First-principles data

Crystal & System & Functional & Remark & E$_a$ of the reverse step, with the products adsorbed apart as the reference [eV] \\
\hline
the reaction SiH3CH3* → SiH2CH3* + H* on Si-terminated tetragonal MoSi2(112) precovered with 5.6 I per nm² & 1.24 nm² cell & RPBE//rev-vdW-DF2 & the layer rearranges into a higher form than its reference, and a lower one may exist; the surface itself rearranges; the barrier may be far too high, as the path may not begin at the reactant's lowest pose; the search may have missed a lower arrangement of the layer & 0.92 \\